Task: estimate the DFT (PBE) result for Hg1 S6 Sn1 Sr4 (P-3m1, no. 164).
Answer: directionally averaged hole effective mass (harmonic mean) 2.021 m_0

Q: What does PET-OMat-S (machine-learned potential) give for LiFeH4 (Cmmm) (remark: doubtful: it includes the strain energy of another functional's geometry)?
A: The heat of formation is 0.04 eV atom⁻¹.

Task: estimate the DFT (PBE) result for Al1 C2 In1 Ti6 (P4/mmm, no. 123).
Answer: DOS near EF (about ±0.2 eV) 0.619 states/eV per atom

Task: estimate the DFT (PBE) result for rhombohedral chromium(III) selenide (remark: doubtful).
Answer: DOS near EF (about ±0.2 eV) 0.153 states/eV per atom and electron spin polarization in an energy window around EF 98.97 %